## tetragonal ZrZnSb₂ in P4/mmm, no. 123
r²SCAN results
wavelength of the dip in reflectivity: 400 nm
reflectance R(λ_dip): 49 %

## rhombohedral Sr₂Pd₅Au₁₂ in R3̄m, no. 166
r²SCAN results
optical reflectivity R at 450 nm: 50 %
optical reflectivity R at 550 nm: 53 %
optical reflectivity R at 633 nm: 55 %
optical reflectivity R at 650 nm: 56 %